DFT results

bare Ru(0001) surface, reaction [C5H7O2]* + Ru(chd)(CO)3 → [C5H7O2]Ru(chd)(CO)2* + CO (Ru(chd)(CO)3 = tricarbonyl(1,3-cyclohexadiene)ruthenium) at a full inhibitor layer of acetylacetone (enol) (bound by Hacac → C5H7O2* + ½ H2; 2.5 per nm²), cell footprint 1.57 nm² by rev-vdW-DF2//r²SCAN+rVV10 (remark: not checked against measurements) => final-state energy with products adsorbed, relative to reactants at infinite separation 0.75 eV, reaction energy from the separated reactants to the separated products 0.94 eV